{"formula": "HfZrO4", "sg": "Pc", "case": "W on Hf's site next to a vacancy of Hf, polar orthorhombic phase, Hf and Zr in alternate (001) planes, charge -3, spin 1/2, about C1 symmetry, nucleus: Hf with 7 O at 2.07 to 2.21 Å, 3.75 Å from the atom with the most spin", "xc": "HSE06", "remark": "hardly checked against measurements for such a metal; the isotropic part lacks core polarization", "principal ¹⁷⁷Hf hyperfine value (smallest in size) [MHz]": 2.39, "principal ¹⁷⁷Hf hyperfine value (middle in size) [MHz]": 2.49, "principal ¹⁷⁷Hf hyperfine value (largest in size) [MHz]": 3.30}
{"formula": "monoclinic hafnium oxide", "sg": "P2₁/c, #14", "case": "substitutional Br impurity at the O site, charge 0, spin 1/2, on the O site with 3 Hf at a mean 2.08 Å, about C1 symmetry, nucleus: Hf with 7 O at 2.04 to 2.23 Å, 3.24 Å from the atom with the most spin", "xc": "HSE06", "remark": "hardly checked against measurements for such a metal; the orbital term is left out, and may be large; the isotropic part lacks core polarization", "principal ¹⁷⁷Hf hyperfine value (smallest in size) [MHz]": 6.38, "principal ¹⁷⁷Hf hyperfine value (middle in size) [MHz]": 7.31, "principal ¹⁷⁷Hf hyperfine value (largest in size) [MHz]": 8.11}